First-principles data

Task: estimate the optB88-vdW result for the (11-20) surface of Ge3Si in P3m1 (8.0 Å film, hydrogen-capped).
Answer: computed band gap 1.45 eV

Q: What does DFT-PBEsol give for ordered In0.8Al0.1Ga0.1Sb in Cm?
A: The computed band gap is 0.00 eV.

Q: What does HSE06@PBE give for the (11-20) surface of AlBNP in P3m1 (d_slab = 7.9 Å)?
A: The computed band gap is 2.49 eV.

Q: What does HSE03 give for ZrOSe in P213?
A: The computed band gap is 2.72 eV.

Task: estimate the DFT-PBEsol result for the (11-20) surface of Be3HgS2Se2 in R3m (d_slab = 3.6 Å).
Answer: computed band gap 2.64 eV

Task: estimate the PW91 result for D022 niobium trialuminide.
Answer: computed band gap 0.00 eV
Measurements on NbAl3 (phase not stated) find a band gap of 0 eV (metallic, no gap).

Q: What does DFT-r2SCAN give for a thin film exposing the (110) face of CoFe intermetallic (~12 Å thick, outermost Fe replaced by Ti) (remark: doubtful)?
A: The computed band gap is 0.00 eV.

Task: estimate the HSEsol result for the titanium molybdenum nitride TiMoN2 in P-6.
Answer: computed band gap 0.00 eV